{"formula": "a-GaZnO (Ga:Zn = 2:1)", "case": "Zn atom (bonded to 4 O at 1.92 to 2.09 Å), defect-free, quenched sample 1", "xc": "r2SCAN", "remark": "such values missed their lab check; a learned potential made the glass", "zinc-67 quadrupolar coupling C_Q [MHz]": 25.0, "ηQ": 0.40}
{"formula": "porous methylated silica glass (SiCOH) containing two CH3 groups per three Si (modeled by Si27C18O45H54)", "case": "reaction Si-O + H2 → Si-H + H-O of one molecule with one Si-O bond, at one 1.63 Å bond picked as typical, with the attacked Si bonded to 3 O and 1 C, and the leaving O to 2 Si at an angle of 133° to the bond", "xc": "PBE0-D3(BJ) on r2SCAN+rVV10 geometries", "remark": "the same calculation in r2SCAN+rVV10 missed its lab check on reaction energies; the glass is a bond-switching model", "E(product) − E(empty glass) − E(free molecule) [eV]": 1.21}
{"formula": "gaseous Zn(SiMe3)2⁻", "case": "doublet, anion of: bis(trimethylsilyl)zinc", "xc": "ωB97X-D3(BJ)", "Zn–Si distance (center to ligand) [Å]": 2.419, "∠Si–Zn–Si [degrees]": 129}
{"formula": "low-density non-crystalline InGaZnO4 (mass density 5.53 g/cm³)", "case": "Ga atom (bonded to 4 O; 3.27 Å from the defect) at interstitial H (charge +1; as a hydroxyl; nearest metals Ga at 2.4 Å, In at 2.7 Å, Ga at 2.8 Å, Zn at 2.9 Å and Ga at 2.9 Å)", "xc": "r2SCAN", "remark": "such values missed their lab check; a learned potential made the glass", "⁷¹Ga quadrupolar coupling constant C_Q [MHz]": -11.2, "ηQ": 0.77}
{"formula": "cleavage of the Si–C bond in Si(OH)3-CH2CH2SiH3 (model cluster for SiC or SiCO) by aqueous HF2⁻", "case": "3 further explicit waters, etchant at 1 mol/L, direct path with no adduct", "xc": "ωB97M-V/SMD//B3LYP-D4", "remark": "this method missed its lab check", "gas-phase electronic component of the free-energy barrier at 25 °C [kJ mol⁻¹]": 53.5, "implicit solvation term in ΔG‡ (25 °C) [kJ mol⁻¹]": 41.0, "ΔZPVE term in ΔG‡ (25 °C) [kJ mol⁻¹]": 7.3, "thermal enthalpy contribution to ΔG‡ at 25 °C [kJ mol⁻¹]": -1.1, "entropy correction (-TΔS) to the Gibbs activation energy at 25 °C [kJ mol⁻¹]": 57.1}
{"formula": "Cu2O(100) surface bearing 5.6 bridging OH groups per nm², representing the native oxide of copper", "case": "reaction O-H* + Ru(tmm)(CO)3 → O-Ru(CO)3(tmm·H)* (Ru(tmm)(CO)3 = tricarbonyl(trimethylenemethane)ruthenium) at a full inhibitor layer of butanethiol (bound by BuSH + OH* → C4H9S* + H2O; 5.6 per nm²), less one molecule per cell,, 1.43 nm² cell, gas at 10 Pa", "xc": "transition-state theory on HSE06-D3(BJ)//r2SCAN+rVV10", "remark": "not checked against measurements; from a constrained structure, not a true saddle; the final products' energy is unknown; with estimated vibrations", "log10 of the site-normalised net rate (s⁻¹) at 150 °C, parallel reactions not considered": -52.7, "log10 of the site-normalised net rate (s⁻¹) at 250 °C, parallel reactions not considered": -42.8, "log10 of the site-normalised net rate (s⁻¹) at 350 °C, parallel reactions not considered": -36.0}
{"formula": "cubic diamond (carbon)", "case": "V(C)-V(C) pair, charge 0, spin 1, about C2 symmetry, nucleus: C with 3 C at 1.49 to 1.51 Å, with the most spin, mean of 2 alike", "xc": "r2SCAN on HSE06 geometries", "remark": "the ground state is unsure; may be spin-contaminated", "spin-up minus spin-down electron count in the atom's Voronoi cell [electrons]": 0.581}
{"formula": "gas-phase dissociative electron attachment e⁻ + HNsBu2 → CH3CHNHCH(CH3)CH2CH3⁻ + C2H5", "case": "parent molecule: di-sec-butylamine", "xc": "PBE0-D3(BJ)//ωB97X-D3(BJ)", "remark": "not checked against measurements", "Eth (thermochemical, 0 K) [eV]": 3.63}
{"formula": "gas-phase bond fission of GeClBr3 yielding GeBr3 + Cl", "xc": "B2GP-PLYP-D3(BJ)//ωB97X-D3(BJ)", "remark": "not checked against measurements", "BDE at 0 K [eV]": 3.62}
{"formula": "dissociative electron capture by gaseous MoHF2 to give MoF2 + H⁻", "xc": "CCSD(T)//ωB97X-D3(BJ)", "remark": "not checked against measurements", "Eth (thermochemical, 0 K) [eV]": 1.95}
{"formula": "amorphous In-Ga-Zn oxide (In:Ga:Zn = 3:2:1)", "case": "In atom (neighbours O at 2.16, 2.17, 2.18, 2.20, 2.22 and 2.31 Å; nearest metal Zn at 3.20 Å; 4.37 Å from the defect) at an O vacancy (charge +1; the missing O was bonded to 2 In and 1 Ga; nearest metals In at 1.8 Å, In at 2.1 Å, Ga at 2.3 Å, In at 3.0 Å and Ga at 3.4 Å)", "xc": "LAK on r2SCAN geometries", "remark": "a learned potential made the glass; it may ionize in a larger cell; this form is never the stable one in HSE06", "s-projected atomic spin population (PAW sphere) [electrons]": 0.002, "p contribution to the atom's net spin in its projector augmented-wave (PAW) sphere [electrons]": -0.001, "d spin density integrated over the atom's PAW sphere [electrons]": 0.000}
{"formula": "reaction Mo(acac)* + O* → Mo(CH3C(O)CHC(CH2)O)* + OH* on Mo(111)", "case": "acac: acetylacetonate", "xc": "harmonic transition-state theory on rev-vdW-DF2", "remark": "this method missed its lab check on barriers", "log10 of the site-normalized forward rate constant in s⁻¹ at unit coverages, 200 °C": 4.6, "log10 of the site-normalized forward rate constant in s⁻¹ at unit coverages, 300 °C": 5.9, "log10 of the site-normalized forward rate constant in s⁻¹ at unit coverages, 400 °C": 6.9, "300 °C reverse rate constant per site at unit coverages, log10(k/s⁻¹)": 6.2}
{"formula": "HfO2 (bulk)", "sg": "P21/c", "case": "etch reaction HfO2(s) + 4 Hacac(g) → Hf(acac)4(g) + 2 H2O(g)", "xc": "HSE06-D3(BJ)//r2SCAN+rVV10", "remark": "only r2SCAN+rVV10 has a lab check's verdict", "overall reaction energy, normalized per atom removed [eV]": 0.32}
{"formula": "SiOCH model surface of methylated a-SiO2 (2.8 Si-CH3/nm², 1.4 OH/nm²)", "case": "dicarbonyl(cyclopentadienyl)(ethyl)ruthenium adsorbed on a full inhibitor layer of (dimethylamino)trimethylsilane (bound by SiMe3(NMe2) + H* → SiC3H9* + C2H7N; 0.7 per nm²), 1.45 nm² cell, gas at 10 Pa", "xc": "transition-state theory on rev-vdW-DF2//r2SCAN+rVV10", "remark": "not checked against measurements; one patch of a glass that a learned potential made; the slab may have a lower form; with estimated vibrations", "log10 θeq of the intact molecule at 250 °C, neglecting reactions": -9.4}
{"formula": "an isolated pair of neutral Ne and W atoms", "case": "lowest electronic state found, spin-unrestricted", "xc": "scalar-relativistic r2SCAN", "expectation value of S² at a separation of 2 Å": 12, "expectation value of S² at a separation of 2.2 Å": 12, "expectation value of S² at a separation of 2.4 Å": 12, "expectation value of S² at a separation of 2.6 Å": 12, "expectation value of S² at a separation of 2.8 Å": 12, "expectation value of S² at a separation of 3 Å": 12}
{"formula": "bare Mo(110) versus AlN(0001), with NH2 on three in four of the top Al atoms and NH3 on the rest", "case": "initial uptake of MoCl5 after the inhibitor ethanol (100 Pa; a layer with a one-molecule gap in each cell wherever it stays), precursor at 10 Pa", "xc": "transition-state theory on r2SCAN+rVV10 (no better than guessing on published processes)", "remark": "this method missed its lab check on sticking probabilities; first steps on ideal surfaces, not a film's selectivity; this approach missed its lab check on selectivity; uptake on AlN may be too low; uptake on Mo(110) is rough", "base-10 logarithm of the uptake rate on Mo(110) relative to AlN at 250 °C": 3.2, "base-10 logarithm of the uptake rate on Mo(110) relative to AlN at 400 °C": 3.6, "base-10 logarithm of the uptake rate on Mo(110) relative to AlN at 550 °C": 3.8}